Simulation summary

At the LDA level, RuAuF6 (R-3) shows a magnetic moment of 0.4 μB/atom.

At the HISS level, CuPtF6 (P-1) shows a magnetic moment of 0.1 μB/atom.

According to HSE, Re3Fe7Ni2Pd2 (P4mm) (fixed Mn3Fe7Ni2Pd2 cell) has a magnetic moment of 1.6 μB/atom.

At the GGA-PBEsol level, Ni4Pd3 (I4/mmm) (fixed Ni4Ag3 cell) shows a magnetic moment of 0.5 μB/atom.

According to r²SCAN, PuRh2Si2 (I4/mmm) (+2% biaxial strain in the (100) plane) (remark: not the ground state) has a magnetic moment of 1.1 μB/atom.

According to r²SCAN, SrCu2NiF8 (P2/m) (remark: not the ground state) has a magnetic moment of 0.3 μB/atom.

According to WC, FeIrNi6 (P4/mmm) has a magnetic moment of 0.9 μB/atom.

At the r2SCAN+D3(BJ) level, beta-O (R-3m) (+1% (0001) biaxial strain) shows a magnetic moment of 1.0 μB/atom.

At the GGA-PBEsol level, Cr2HfTaC2N2 (C2/m) shows a magnetic moment of 0.5 μB/atom.

At the GGA-PBEsol level, Sc3TiC2 (P63/mmc) (6 GPa) shows a magnetic moment of 0.2 μB/atom.

At the optB88-vdW level, Ti3PtO (Pm-3m) (remark: doubtful) shows a magnetic moment of 0.2 μB/atom.

According to AM05, Ti2FeIr2CuGa2 (P-4m2) (-0.5% (001) biaxial strain) has a magnetic moment of 0.1 μB/atom.

At the GGA-PBEsol level, Co5Si3 (Cmmm) shows a magnetic moment of 0.1 μB/atom.

At the DD-r2SCANH level, BaFe2As4O14 (C2/c) (remark: not the ground state) shows a magnetic moment of 0.5 μB/atom.

According to optPBE-vdW, Mn4CoGa (C2/m) (remark: doubtful) has a magnetic moment of 0.4 μB/atom.

According to rev-vdW-DF2, VSnNbS6 (Cm) has a magnetic moment of 0.1 μB/atom.

At the v2-sregTM level, VW3S2Se6 (P-6m2) shows a magnetic moment of 0.1 μB/atom.

According to r²SCAN, Fe10CoPd (C2/m) (uniaxially strained by +2% along [010], zero transverse strain) has a magnetic moment of 2.5 μB/atom.

At the GGA-PBEsol level, Co6VSi4 (P-6m2) shows a magnetic moment of 0.2 μB/atom.

At the SOGGA11 level, CrVHfN3 (P3m1) shows a magnetic moment of 0.4 μB/atom.

At the GGA-PBEsol level, MnCo2Ni9 (P4/mmm) shows a magnetic moment of 1.0 μB/atom.

According to revPBE0, NiPbF6 (R-3) has a magnetic moment of 0.2 μB/atom.

According to LDA, VBr2I (Ama2) (spin-parallel state) has a magnetic moment of 0.4 μB/atom.

At the r²SCAN level, CoPdNi3 (Imm2) (-1.2% axial strain in the [001] direction) shows a magnetic moment of 0.9 μB/atom.

At the HSE level, Pt4CoNi (P4/nmm) shows a magnetic moment of 0.7 μB/atom.

At the r²SCAN level, NbFe3 (Pm-3m) shows a magnetic moment of 1.2 μB/atom.

According to HSE, ZnNi5 (Cmmm) has a magnetic moment of 0.6 μB/atom.

At the HSE12s level, HfFePd6 (P4/mmm) shows a magnetic moment of 0.6 μB/atom.

At the PBEsol+SOC level, VMnFeMg (F-43m) (remark: doubtful) shows a magnetic moment of 0.8 μB/atom.

At the r²SCAN level, YFeCd5 (P4/mmm) (-0.8% (110) biaxial strain) (remark: not the ground state) shows a magnetic moment of 0.0 μB/atom.

According to GGA-PBEsol, Ba2LaRuO6 (R-3) (+3% axial strain in the [0001] direction) has a magnetic moment of 0.3 μB/atom.

According to LDA (VWN), double perovskite Ba2FeMoO6 has a magnetic moment of 0.4 μB/atom. In experiments on it, the saturation moment per atom is 0.3 μB (double perovskite, polycrystal, high-field value, low temperature, SQUID magnetometry).